First-principles data

Task: estimate the r²SCAN result for Zr$_2$Ge(100) surface (space group No. 139) (slab thickness = 3.9 Å).
Answer: workfunction 3.62 eV

Task: estimate the GGA-PBEsol result for La$_3$InSn$_3$(100) surface (space group No. 12) (slab thickness = 11.4 Å).
Answer: workfunction 3.19 eV

Q: What does optB88-vdW give for Ta$_3$Mo$_4$(101) surface (space group No. 139) (slab thickness = 9.5 Å)?
A: The workfunction is 3.48 eV.

Q: What does HSE give for K$_2$NaCdF$_6$(100) surface (space group No. 87) (slab thickness = 6.0 Å)?
A: The workfunction is 8.65 eV.

Q: What does HISS give for the (100) surface of MoCo3Ni4 (space group I4/mmm) (8.7 Å film) (remark: doubtful)?
A: The workfunction is 4.01 eV.

Task: estimate the r²SCAN result for NbWMo$_4$(010) surface (space group No. 35) (slab thickness = 6.7 Å).
Answer: workfunction 4.77 eV

Q: What does GGA-PBEsol give for SrMgAgZn(11$\bar{2}$0) surface (space group No. 160) (slab thickness = 4.7 Å)?
A: The workfunction is 3.17 eV.

Q: What does r2SCAN+D3(BJ) give for Ca$_2$Mg$_3$Y(110) surface (space group No. 123) (slab thickness = 10.8 Å)?
A: The workfunction is 3.31 eV.

Task: estimate the GGA-PBEsol result for the (010) surface of Y5HfN6 (space group C2/m) (15.2 Å film).
Answer: workfunction 2.25 eV

Q: What does r²SCAN give for VMn$_5$Ga$_4$(110) surface (space group No. 123) (slab thickness = 4.0 Å) (remark: doubtful)?
A: The workfunction is 4.57 eV.

Q: What does HSE give for Sc$_3$Ru$_2$NiSn$_3$(10$\bar{1}$0) surface (space group No. 189) (slab thickness = 12.8 Å)?
A: The workfunction is 3.95 eV.

Task: estimate the GGA-PBEsol result for the (10-10) surface of Pd2NiTe6 (space group P-31m) (17.9 Å film).
Answer: workfunction 4.72 eV

Q: What does DFT-LDA give for BaCaZn(110) surface (space group No. 123) (slab thickness = 10.9 Å)?
A: The workfunction is 1.51 eV.

Q: What does DFT-LDA give for TiPdZn$_2$(110) surface (space group No. 216) (slab thickness = 10.8 Å)?
A: The workfunction is 4.58 eV.

Q: What does HSE give for Nb$_6$WRh(100) surface (space group No. 139) (slab thickness = 6.8 Å)?
A: The workfunction is 4.45 eV.

Task: estimate the DFT-LDA result for the (110) surface of La3NTeSe (space group P21/m) (7.6 Å film).
Answer: workfunction 2.87 eV

Task: estimate the BEEF-vdW result for Y$_4$SeS$_2$(10$\bar{1}$1) surface (space group No. 166) (slab thickness = 13.3 Å).
Answer: workfunction 3.68 eV

Task: estimate the N12 result for AgIn$_4$(001) surface (space group No. 87) (slab thickness = 4.9 Å) (remark: doubtful).
Answer: workfunction 3.82 eV

Q: What does r²SCAN give for Sc$_3$PdNi$_2$(110) surface (space group No. 123) (slab thickness = 6.7 Å)?
A: The workfunction is 3.63 eV.

Task: estimate the GAM result for a (101) film of TaAu (about 12 Å thick ({111} on the underlying cubic axes), with Nb for the outermost Ta).
Answer: workfunction 4.41 eV

Q: What does GGA-PBEsol give for Ti$_5$Pd$_3$(110) surface (space group No. 123) (slab thickness = 10.2 Å)?
A: The workfunction is 4.09 eV.

Q: What does GGA-PBEsol give for the (101) surface of Ag9Cu (space group P4/mmm) (11.3 Å film) (remark: doubtful)?
A: The workfunction is 4.35 eV.

Q: What does SG4 give for the (11-20) surface of AgNiS2 (space group P63/mmc) (8.3 Å film)?
A: The workfunction is 5.02 eV.

Q: What does vdW-DF-cx give for a (001) thin film of CrP$_4$ (approx. thickness 11 Å, Sb instead of the outermost P)?
A: The workfunction is 4.45 eV.